Formula	Symmetry	System	Functional	Remark	Substitution energy [eV]
Pb5 S1 Se2 Te2	Cm	Sb incorporated on the Te sublattice (Sb_Te) (site 1 of 2), 1 in 6	r2SCAN+rVV10+SOC	doubtful: it includes the strain energy of another functional's geometry	1.37
La3 O6 Y1	P3m1	F incorporated on the O sublattice (F_O) (site 3 of 6), 1 in 18	SevenNet-0 (machine-learned potential)	-	-0.23
Co6 Ta1 Ti1	P4/mmm	Mo incorporated on the Ta sublattice (Mo_Ta), 1 in 4	PET-OMAD-S (machine-learned potential)	-	0.66
Al2 As8 Ga3 In3	P3m1	Pb incorporated on the Ga sublattice (Pb_Ga) (site 2 of 3), 1 in 9	PET-OMat-S+D3(BJ) (machine-learned potential)	-	1.24
Bi1 Rh2 Sb1 Zr2	R3m	Sn incorporated on the Bi sublattice (Sn_Bi), 1 in 4	LDA	doubtful: it includes the strain energy of another functional's geometry	0.07
Al8As7Sb	C2	Zn substituting for Al (site 2 of 4), 1 in 16	r2SCAN	-	1.27
SbSI (antimony sulfoiodide)	Pnma	Se incorporated on the I sublattice (Se_I), 1 in 8	PBE+D3(BJ)	-	1.69
Cd1 S1 Se1 Te2 Zn3	Cm	Cl incorporated on the S sublattice (Cl_S), 1 in 4	r2SCAN	-	1.12